Calculated properties

Calculations on a (311) slab of C15 ScAl2 [Fd-3m] with DFT (r2SCAN) yield a work function of 3.88 eV.
With DFT (r2SCAN), we obtain for a (011) slab of orthorhombic MgPt2Ga2 [Pmmn] a work function of 3.91 eV.
With DFT (r2SCAN), we obtain for a (01-11) slab of trigonal MnCo2 [P-3m1] a work function of 4.56 eV.
Calculations on a (130) slab of orthorhombic Pd2Te [Cmc2_1] with DFT (r2SCAN) yield a work function of 4.78 eV.
Calculations on a (130) slab of orthorhombic LaIrIn2 [Cmcm] with DFT (r2SCAN) yield a work function of 3.79 eV.
With r2SCAN+rVV10, we obtain for a (0001) slab of hexagonal Nd5GaBi3 [P6_3/mcm] a work function of 2.92 eV.
With r2SCAN+rVV10, we obtain for a (001) slab of tetragonal Hf2SnSb3 [P-4m2] a work function of 4.97 eV.
Calculations on the (211) surface of Nb2WB2 [P4/mbm] with DFT (r2SCAN) yield a work function of 4.15 eV.